DFT results

According to r²SCAN+SOC, a neutral C interstitial in A15 Ta3Ge [Pm-3n] (32-atom cell) has a density of states N(E) averaged over approximately E$_F$ ± 0.4 eV of 0.640 states/eV per atom. At the optB88-vdW level, ZrSeTe [P3m1] shows a density of states N(E) averaged over approximately E$_F$ ± 0.4 eV of 0.263 states/eV per atom. At the optB88-vdW level, a Mo$_\text{Ti}$ center (site 1 of 2) in Ti$_2$HfCN$_2$ [Imm2] (1 out of 10) shows a density of states N(E) averaged over approximately E$_F$ ± 0.4 eV of 0.339 states/eV per atom. At the PBE+D3 level, an As$_\text{Al}^{×}$ center (4-fold site) in Al$_3$N$_2$As [Imm2] (30 atoms per supercell) shows a density of states N(E) averaged over approximately E$_F$ ± 0.4 eV of 0.111 states/eV per atom.